At the DFT-HSE06 level, trigonal lanthanum gallium silicate (La₃Ga₅SiO₁₄) (P3, No. 143) shows a calculated band gap of 5.54 eV.
At the r²SCAN+rVV10 level, Tm4GaS3 (I4/mmm) (remark: 89% if the elements aren't told apart) shows a share of the equilibrium shape on its main form of face of 60 %.
According to DFT-r2SCAN, the (110) surface of Y2AuSn (Amm2) has a surface energy of 0.95 J/m2.
At the DFT-PBEsol level, a dilute Ga solute in TiCr2 (Fd-3m) shows a heat of solution of Ga of -0.11 eV, a heat of solution of Ga at saturation of 0.76 eV and a change of volume by one atom of Ga of 3.2 Å³.